Computed values

Calculations on C$_{6}$H$_{10}$CuN$_{2}$O$_{6}$S (P$\bar{1}$) with r²SCAN+rVV10 yield a field gradient Vzz (Cu) of -16.9 ×10²¹ V/m², a field gradient's asymmetry (Cu) of 0.01, a quadrupole coupling size (Cu) of 89.8 MHz, a highest NQR line (Cu) of 44.9 MHz, a field gradient Vzz (S) of -23.1 ×10²¹ V/m² and a field gradient's asymmetry (S) of 0.80. With r2SCAN meta-GGA, we obtain for calcium uranium oxide (CaU$_{2}$O$_{7}$) (R$\bar{3}$m) a field gradient Vzz (Ca) of -0.63 ×10²¹ V/m², a field gradient's asymmetry (Ca) of 0.00, a quadrupole coupling size (Ca) of 0.620 MHz, a highest NQR line (Ca) of 0.133 MHz, a field gradient Vzz (U) of 14.3 ×10²¹ V/m² and a field gradient's asymmetry (U) of 0.00. With r2SCAN meta-GGA, we obtain for tungsten iridium phosphide (WIrP) (Pnma) a field gradient Vzz (W) of -28.7 ×10²¹ V/m², a field gradient's asymmetry (W) of 0.39, a field gradient Vzz (P) of 5.86 ×10²¹ V/m² and a field gradient's asymmetry (P) of 0.82. With r2SCAN meta-GGA, we obtain for Sc$_{6}$AsP$_{3}$S$_{2}$ (C2/m) a field gradient Vzz (As) of 0.69 ×10²¹ V/m², a field gradient's asymmetry (As) of 0.24, a quadrupole coupling size (As) of 5.16 MHz, a highest NQR line (As) of 2.61 MHz, a field gradient Vzz (S) of -0.32 ×10²¹ V/m² and a field gradient's asymmetry (S) of 0.78.